First-principles data

At the r²SCAN+rVV10 level, the band of the Si-O stretch of OH bonded to Si (mixed with the bend of OH bonded to Si; motion of the slab's own bonds; the lower in wavenumber of 2 such; 3 modes per cell) at the reacting site before the step Sn-O-H* + HfCl4 → Sn-O-HfCl3* + HCl (earlier: SnCl4 binds at O-H and loses Cl as HCl, then H2O replaces the grafted group's Cl with OH, releasing HCl (three times)) on hydroxylated α-cristobalite SiO₂(101) (single silanols, 4.9 OH/nm²) (supercell cross-section 1.6 nm²) (remark: such values missed their lab check in r2SCAN+rVV10) shows a harmonic vibrational frequency of the band's lowest mode of 891 cm^-1, a maximum harmonic wavenumber among the band's modes of 918 cm^-1, a harmonic vibrational frequency for an electric field normal to the surface of 917 cm^-1 and a harmonic frequency for in-plane polarization of 905 cm^-1. At the r²SCAN+rVV10 level, the band of the rock of CH3 bonded to Si (the higher in wavenumber of 2 such; 2 modes per cell) at the reacting site after the step N-H* + SiMe2(NMe2)2 → N-SiMe2(NMe2)* + HNMe2 on β-Si₃N₄(0001) covered with NH₂ (6.0 nm⁻²) and NH (6.0 nm⁻²) (supercell cross-section 1.5 nm²) (remark: such values missed their lab check in r2SCAN+rVV10; the product may have lower forms) shows a harmonic vibrational frequency of the band's lowest mode of 842 cm^-1 and a maximum harmonic wavenumber among the band's modes of 856 cm^-1. According to r²SCAN+rVV10, the band of the antisymmetric deformation of CH3 bonded to Al and Ru (2 modes per cell) at the reacting site after the step AlMe3 → AlMe2* + Me* on bare ruthenium (0001) substrate (supercell cross-section 1.0 nm²) (remark: such values missed their lab check in r2SCAN+rVV10; the product may have lower forms) has a harmonic vibrational frequency of the band's lowest mode of 1397 cm^-1 and a maximum harmonic wavenumber among the band's modes of 1415 cm^-1.